Simulation summary

At the rev-vdW-DF2 level, Ti2CN (space group R-3m) (at 10 GPa) shows a DOS within ~0.2 eV of EF of 0.319 states/eV per atom and an average vF of 6.193 10⁵ m/s.